Calculated properties

crystal & space group & method & electron mass (in the ab plane) [m_e] & electron mass (along c) [m_e] \\
\hline
BaBe2(AsO4)2 & P-3m1, no. 164 & DFT-r2SCAN & 0.52 & 0.60 \\